DFT results

formula  system  method  remark  result
O at the bcc Mo Σ11 (113)[1-10] symmetric tilt boundary  ground-state interstitial site, Γ = 1/0.99 atoms/nm²  DFT-r2SCAN  this method missed its lab check  energy of the segregated solute minus that of the solute on an interstitial site in bulk Mo -2.50 eV
N at the Mo(110)/β-Si$_{3}$N$_{4}$(0001) coincidence interface  solute on an Mo site 0.8 Å from the interface, one per 1.05 nm², 15:2 cell match, 19.5° rotation, Si$_{3}$N$_{4}$ strain 3.6% and 1.5%  DFT-r2SCAN  not checked against measurements; an idealized interface, with no sites tried inside the Si3N4; the solute relaxes over 1 Å off that site  energy of the segregated solute minus that of the solute on an interstitial site in bulk Mo -0.87 eV
interfacial N in the Mo(110)/Ta-TaN(0001) coincidence interface (Ta-terminated TaN, WC structure type)  interfacial solute density of one atom per 1.05 nm², 15:14 surface cells in coincidence at 0.4°, TaN side strained by 1.4% and -0.7%  DFT-r2SCAN  not checked against measurements; an idealized interface, with no sites tried inside the TaN  E$_{seg}$ at the most stable segregation site, relative to an interstitial site in bulk Mo (negative if bound) -2.42 eV
C at the Mo(110)/Ru(0001) coincidence interface  solute coverage 1 atom per 1.05 nm², 15:16 coincidence cell, 24.7° rotation, Ru strained 3% and 0.9%  DFT-r2SCAN  not checked against measurements; an idealized interface, with no sites tried inside the Ru  E$_{seg}$ at the most stable segregation site, relative to an interstitial site in bulk Mo (negative if bound) -1.24 eV
solute B at the Mo(110)/bcc-Ta(110) CSL heterointerface  substituting on the most open Mo site, one solute atom per 0.63 nm², matched at 9:8 surface cells, rotated by 19.5°, Ta strained by 1.1% and 1.1%  DFT-r2SCAN  not checked against measurements; an idealized interface, with no sites tried inside the Ta; an atom of the conductor has entered the other material  energy of the segregated solute minus that of the solute on an interstitial site in bulk Mo -1.94 eV